DFT results

We ran hybrid DFT (HSE06) on the Al_Ga-N_i complex in gallium nitride (GaN) (charge +2, spin 1/2, about C1 symmetry, nucleus: Ga with 4 N at 1.88 to 2.12 Å, 2.62 Å from the atom with the most spin) (remark: the isotropic part lacks core polarization) and found that its isotropic hf interaction constant a of ⁶⁹Ga is 36.0 MHz and its ⁶⁹Ga anisotropic hyperfine parameter b (A∥ = a + 2b) is 12.4 MHz. We ran DFT (r2SCAN) on the Zr_Al-H_i complex in aluminum nitride (AlN) (most favourable atomic arrangement for each defect charge) (remark: not checked against measurements) and found that its relaxation volume (charge state -1, electron reservoir at the VBM) is 13.3 Å3, its relaxation volume in charge state -1 with the Fermi level at the conduction band minimum is 6.6 Å3, its formation energy shift per percent of tensile biaxial (001) strain, q = -1, at EF = EV is -424 meV/%, its strain derivative of the defect formation energy for uniaxial stress along [100] (tensile strain positive), charge state -1, EF at the VBM, minimum over defect orientations is -159 meV/% and its maximum strain derivative of the defect formation energy over orientations, uniaxial tension along [100], charge state -1, Fermi level at the VBM is -137 meV/%. When F_C in cubic carbon (C) [Fd-3m] (charge -1, spin 1, about C3v symmetry, nucleus: C with 4 C at 1.54 to 1.56 Å, 2.56 Å from the atom with the most spin, mean of 6 alike) is calculated with r2SCAN on HSE06 geometries, the atomic spin population (Voronoi partitioning) is 0.007 electrons. When one Y atom on free-standing pristine monolayer 1H-MoS2 is calculated with rev-vdW-DF2 on r2SCAN+rVV10 geometries (remark: not checked against measurements), the Eb for penetration through the sheet, from the landing site is 4.42 eV.